When U2CP [R-3m] is calculated with r2SCAN, the volume is 19.2 Å³/atom. When RaSrI$_{4}$ [P2$_{1}$] is calculated with HSEsol, the volume is 44.9 Å³/atom.